L12 PdPt3, +3.6% shear strain between [110] and [001]
functional: PBE
average nearest-neighbor distance: 2.763 Å
min. Pt–1NN distance: 2.763 Å
maximum first-shell bond length around platinum: 2.834 Å

vanadium diselenide (VSe2), nanosheet, on the lattice of NbSe2
functional: PBE
average nearest-neighbor distance: 2.544 Å
out-of-plane distance between the outermost atoms: 3.132 Å
mean distance between the vanadium site and the 6 closest atoms: 2.544 Å

ordered Ba0.5Sr0.5TiO3 (Amm2, no. 38), -4.5% uniaxial strain along [001], other dimensions held
functional: PBEsol
average nearest-neighbor distance: 2.087 Å
min. O–1NN distance: 1.925 Å
maximum first-shell bond length around oxygen: 2.003 Å

Cr4AlS8 (F-43m, no. 216), on the lattice of Mo4AlS8
functional: PBEsol
average nearest-neighbor distance: 2.273 Å
mean distance between the chromium site and the 9 closest atoms: 2.581 Å

half-Heusler ScPdSb, +2.25% biaxial strain in the (110) plane, other dimensions held
functional: PBEsol
average nearest-neighbor distance: 2.751 Å
min. Sc–1NN distance: 2.749 Å
maximum first-shell bond length around scandium: 2.782 Å

HfMoN (Pmn21, no. 31), on the lattice of HfTiN
functional: PBEsol
average nearest-neighbor distance: 2.124 Å
mean distance between the molybdenum site and the 3 closest atoms: 2.129 Å

TiTa2Nb2Ru5 (P4/mmm, no. 123), +3% biaxial strain in the (001) plane, other dimensions held
functional: r2SCAN
average nearest-neighbor distance: 2.735 Å
min. Ru–1NN distance: 2.695 Å
maximum first-shell bond length around ruthenium: 3.160 Å

TaTi2VSi4 (Pmmm, no. 47), on the lattice of ZrTi2VSi4
functional: PBE
average nearest-neighbor distance: 2.607 Å
mean distance between the tantalum site and the 12 closest atoms: 2.814 Å

Ag2YPS4 (C2/m, no. 12), on the lattice of Ag2BiPS4
functional: PBEsol
average nearest-neighbor distance: 2.582 Å
mean distance between the yttrium site and the 6 closest atoms: 2.717 Å

HfVSe4 (P-3m1), +2% biaxial strain in the (0001) plane, other dimensions held
functional: PBE+D3(BJ)
average nearest-neighbor distance: 2.595 Å
min. Hf–1NN distance: 2.651 Å
maximum first-shell bond length around hafnium: 2.652 Å

LiMg (P-6m2, no. 187), +1.5% biaxial strain in the (10-10) plane, other dimensions held
functional: PBE
average nearest-neighbor distance: 3.126 Å
min. Li–1NN distance: 3.126 Å
maximum first-shell bond length around lithium: 3.161 Å

KAlTi2O6 (Amm2, no. 38), on the lattice of KAlZr2O6
functional: PBEsol
average nearest-neighbor distance: 1.906 Å
mean distance between the titanium site and the 4 closest atoms: 1.894 Å

InAlO3, nanosheet, on the lattice of GaAlO3
functional: PBEsol
average nearest-neighbor distance: 1.946 Å
out-of-plane distance between the outermost atoms: 4.977 Å
mean distance between the indium site and the 4 closest atoms: 2.025 Å

TiTa8AlC6 (P-6m2), -3% uniaxial strain along [11-20], other dimensions held
functional: PBE
remark: doubtful: the cells may differ in a second way, such as a distortion that only some of them made, so their differences needn't come from the stated change
average nearest-neighbor distance: 2.262 Å
min. Ti–1NN distance: 2.916 Å

ordered Hf0.25Ti0.25Zr0.5S2 (C222, no. 21), +3% biaxial strain in the (100) plane, other dimensions held
functional: PBE
average nearest-neighbor distance: 2.502 Å
min. Hf–1NN distance: 2.520 Å
maximum first-shell bond length around hafnium: 2.597 Å

ordered PbS0.5Se0.5 (P2/m, no. 10), +2% biaxial strain in the (010) plane, other dimensions held
functional: PBEsol
average nearest-neighbor distance: 3.015 Å
min. Se–1NN distance: 3.054 Å
maximum first-shell bond length around selenium: 3.097 Å

Zr2CSn MAX phase (P63/mmc), +1.6% uniaxial strain along [11-20], other dimensions held
functional: r2SCAN
average nearest-neighbor distance: 2.514 Å
min. Zr–1NN distance: 2.313 Å
maximum first-shell bond length around zirconium: 2.332 Å

K2PtC2 (P-3m1, no. 164), +3% uniaxial strain along [11-20], other dimensions held
functional: r2SCAN
average nearest-neighbor distance: 2.111 Å
min. K–1NN distance: 3.027 Å
maximum first-shell bond length around potassium: 3.069 Å

AlGaO3 (C2/m, no. 12), on the lattice of ScGaO3
functional: PBE
average nearest-neighbor distance: 1.955 Å
mean distance between the aluminum site and the 6 closest atoms: 2.075 Å

ordered Sn0.1Si0.4Ge0.5 (R3m, no. 160), +1.6% uniaxial strain along [0001], other dimensions held
functional: PBEsol
average nearest-neighbor distance: 2.435 Å
min. Sn–1NN distance: 2.554 Å
maximum first-shell bond length around tin: 2.667 Å

MoS2, sheet, +3% uniaxial strain along a shortest lattice vector
functional: PBE
average nearest-neighbor distance: 2.404 Å
out-of-plane distance between the outermost atoms: 3.104 Å
min. Mo–1NN distance: 2.404 Å
maximum first-shell bond length around molybdenum: 2.430 Å
in-plane lateral strain: -0.771 %

Co2PtNiSi4 (Pm), +4.5% shear strain between [100] and [010]
functional: PBE
average nearest-neighbor distance: 2.292 Å
min. Pt–1NN distance: 2.398 Å
maximum first-shell bond length around platinum: 2.862 Å

ordered BiI0.5Br0.5 (Cm, no. 8), +3% shear strain between [100] and [010]
functional: PBE+D3(BJ)
average nearest-neighbor distance: 3.006 Å
min. Bi–1NN distance: 2.936 Å
maximum first-shell bond length around bismuth: 3.123 Å

ordered Hf0.5Ti0.5GeO4 (C2/m, no. 12), +2% biaxial strain in the (010) plane, other dimensions held
functional: r2SCAN
average nearest-neighbor distance: 1.945 Å
min. Ti–1NN distance: 1.942 Å
maximum first-shell bond length around titanium: 2.079 Å